Computed values

Calculations on the calcium-zirconium pair (CaAl–ZrAl) in α-Al2O3 (charge +1, spin 1/2, about C1 symmetry, nucleus: Zr with 6 O at 2.01 to 2.09 Å, part of the defect, 5.37 Å from the atom with the most spin) with PBEsol on HSE06 geometries (remark: the isotropic part lacks core polarization) yield an anisotropic component (A∥ − A_iso)/2 of the ⁹¹Zr hyperfine tensor of -0.06 MHz.
Calculations on decomposition of adsorbed Mo(CO)6 to adsorbed Mo(CO)5 and adsorbed CO on Mo(321) with 10.8 preadsorbed O atoms per nm² (periodic surface cell of 1.67 square nanometres) with RPBE//rev-vdW-DF2 (remark: the layer rearranges into a higher form than its reference, and a lower one may exist; the clean surface was searched harder than the layer; it binds differently on the clean surface) yield a ΔΔE_TS (covered − clean, each vs. gas phase) of 5.27 eV.
Calculations on a silver substitutional on indium (AgIn) in c-In2O3 (charge -1, spin 1/2, on the In site with 6 O at a mean 2.19 Å, about C2 symmetry, nucleus: In with 6 O at 2.15 to 2.23 Å, 3.34 Å from the atom with the most spin, mean of 2 alike) with HSE (remark: the isotropic part lacks core polarization) yield an indium-115 isotropic HFC constant of -47.8 MHz and an axial hyperfine parameter b for indium-115 (with A∥ = a + 2b) of 0.61 MHz.
Calculations on substitutional hydrogen on an oxygen site, H_O, in amorphous indium hafnium zinc oxide (In:Hf:Zn = 3:1:2) (over 11 sampled electron-trap-capable sites, E_C − E_F = 0 eV) with HSE06 (relaxed in HSE06) (remark: a learned potential made the glass; not checked against measurements) yield a fraction of sites with stable charge state +1 of 91 % and a fraction of sites with stable charge state -1 of 9 %.
Calculations on an O atom (bonded to 1 In, 1 Ga and 2 Zn; 3.36 Å from the defect) at an O vacancy (charge +2; the missing O was bonded to 2 In and 1 Ga; nearest metals Ga at 2.3 Å, In at 2.5 Å, In at 2.6 Å, Zn at 2.9 Å and In at 3.1 Å) in In-Ga-Zn oxide (amorphous, 3:2:1 metal atomic ratio) with r²SCAN (remark: such values missed their lab check; a learned potential made the glass) yield a ¹⁷O QCC (C_Q) of -3.04 MHz and a η_Q of 0.59.
Calculations on a surface Pd atom (bonded to 9 Pd, and to C of the adsorbate; 0.2 Å above the adsorbate-free surface's top heavy atom) beside intact adsorbed pyridine on pristine Pd(111) (at a coverage of 0.95/nm²) with r²SCAN on r²SCAN+rVV10 geometries yield a ground-state Bader charge of Pd of 0.05 e and a Bader charge of Pd with the core hole (hole charge included) of 0.24 e.
With r²SCAN+rVV10, we obtain for rock salt Al0.75Sc0.25N with As on 4.17% of the anion sites (relaxed lattice parameters and positions (zero stress), one Al36Sc12N46As2 SQS, no configurational averaging) (remark: this method missed its lab check) an E − E_wz of 269.1 meV per formula unit.
With DD-r²SCAN, we obtain for a substitutional technetium atom (TcGe) in α-Ge (spin magnetic moments of 1 and 0 μB in charge states 0 and -1, respectively) (remark: such values missed their lab check) an emission linewidth at 0 K for electron capture by the 0 charge state of 0.08 eV.